Calculated properties

rev-vdW-DF2 run on α-cristobalite SiO₂(101) surface with 4.9 single silanol groups per nm², band of the Hf-N stretch of NH2 bonded to Hf and N (one mode per cell) at the reacting site after the step O-HfCl3* + N2H4 → O-HfCl2(NHNH2)* + HCl (earlier: HfCl4 binds at O-H and loses Cl as HCl), 1.6 nm² surface cell (remark: such values missed their lab check in r2SCAN+rVV10; the product may have lower forms; less sure, as it couples to atoms that were held) finished: vibrational frequency in the harmonic approximation = 348 cm⁻¹
DFT-r2SCAN run on amorphous In-Ga-Zn oxide (In:Ga:Zn = 2:3:1), O atom (bonded to 2 In and 1 Ga; 3.27 Å from the defect) at an O vacancy holding one H (charge +1; as H on metal; the missing O was bonded to 2 In and 2 Ga; nearest metals Ga at 1.9 Å, In at 2.3 Å, Ga at 2.5 Å, In at 2.8 Å and Ga at 3.6 Å) (remark: not checked against measurements; a learned potential made the glass; without the cell's charged background, about 0.2 eV higher per unit of positive charge; with the core hole its sign may differ) finished: initial-state O 1s core-level binding energy shift relative to the O average in the defect-free film = 0.13 eV, initial-state oxygen 1s core-electron binding energy minus that of the same atom without the defect = 0.31 eV
r2SCAN+rVV10 run on t-ZrO₂:Ga (P42/nmc) with 6.25% Ga on the cation sublattice and 1.56% charge-compensating V_O on the O sublattice, εxx = εyy = -1% referred to the polar phase's (111) plane, this phase's own lowest-energy orientation, one SQS realization, Zr₃₀Ga₂O₆₃ (remark: this method missed its lab check; the polar phase is strongly distorted) finished: ΔE relative to the polar Pca2_1 film = -11.9 meV per formula unit
r2SCAN+rVV10 run on non-crystalline MgAl₂O₄, one Kr atom, site of lowest insertion energy in one supercell, nearest atom of the unperturbed glass 0.26 Å from its center, tightest contact Kr–Mg 2.60 Å (remark: not checked against measurements; a learned potential made the glass; bonds of the glass change) finished: gas insertion energy E_ins (w.r.t. the free gas, negative for binding) = 2.75 eV, ZPE correction to E_sol = 0.03 eV